DFT results

trigonal Y2O2(O2) (P3121) / B3LYP / formation energy: -3.26 eV per atom
C2/m HgCdO2(100) on P63/mmc InGaO3(10-12) / r2SCAN+rVV10 / work of separation: 1.70 J/m² / shortest distance across: 2.11 Å / interface dipole: -1.31 eV
Pm-3m ZrRh3(100) deposited on Fm-3m MgO(100) / r2SCAN+rVV10 with HSE06 band edges (remark: this method failed a lab check: a barrier's change between two metals on one substrate) / electron barrier: 3.46 eV / hole barrier: 3.24 eV
Fm-3m SrF2(110) with a Fm-3m NaF(100) overlayer / r2SCAN+rVV10 with HSE06 band edges / valence offset (film less substrate): 0.185 eV / conduction offset (film less substrate): -0.0501 eV
P63/mmc C(0001) on Fm-3m K2O(111) / r2SCAN+rVV10 (remark: this method failed a lab check: work of separation) / work of separation: 0.364 J/m²
In0.5Al0.5As/AlAs0.625Sb0.375 on InP(001) / HSE06 + spin-orbit coupling / electron barrier from the first layer into the second: 0.306 eV / hole barrier from the first layer into the second: -0.212 eV / theoretical first layer's gap: 1.43 eV / theoretical second layer's gap: 1.52 eV
Fm-3m BaO(100) on Fm-3m BaS(100) / r2SCAN+rVV10 with HSE06 band edges / valence offset (film less substrate): -0.155 eV / conduction offset (film less substrate): 0.00615 eV
hexagonal NiTa3N2 (P-6m2) / PBEsol / volume: 12.1 Å³ per atom
R-3c Al2O3(01-12) on a P-31m SrSb2O6(10-11) substrate / r2SCAN+rVV10 / work of separation: 1.70 J/m² / shortest distance across: 1.81 Å / interface dipole: -0.0740 eV
orthorhombic DyNiAl2 (Cmcm), partner: Al(111) / r2SCAN+rVV10 / work of adhesion to Al(111) by r2SCAN+rVV10: 2.50 J/m² / wetting ratio with Al(111) by r2SCAN+rVV10: 1.14 / energy of the interface with Al(111) by r2SCAN+rVV10: 0.39 J/m²
tetragonal SrCdAsF (P4/nmm) / G0W0 with spin-orbit coupling / theoretical band gap: 1.88 eV
P-3m1 Ta2C(01-11) on a F-43m GaP(110) substrate / r2SCAN+rVV10 / shortest distance across: 2.18 Å / interface dipole: 0.264 eV
Fm-3m LiH(100) on an I4mm BaSrTi2O6(110) [perovskite (100)] substrate / r2SCAN+rVV10 / work of separation: 1.51 J/m² / shortest distance across: 1.96 Å / interface dipole: -0.230 eV
Pm-3m KMgF3(100) on P4mm BaTiO3(100), fit 3 / r2SCAN+rVV10 / work of separation: 0.826 J/m² / shortest distance across: 2.11 Å / interface dipole: -0.521 eV
hexagonal Ta12Ni11B10 (P-6m2) / r2SCAN / volume: 11.7 Å³ per atom
MoAl3 (Immm) / r2SCAN / net magnetic moment: 0.00 μB per atom